A surface Zn atom (bonded to 2 O and 2 F, and to O of the adsorbate; 2.6 Å below the adsorbate-free surface's top heavy atom) beside intact adsorbed acetic acid on wurtzite ZnO(10-10) face after fluorination to 11.9 F atoms per nm² (adsorbed at an areal density of 0.75/nm²) was studied in HSE06 ΔSCF on r2SCAN+rVV10 geometries (remark: its lab check passed, but had no case like this; the surface is metastable, as it has a lower form; its calibration, in a metal, may not carry over), where its E_B(Zn 2p3/2) (adsorbate-free surface E_vac = 0, calibrated to one experimental line) equals 1028.62 eV.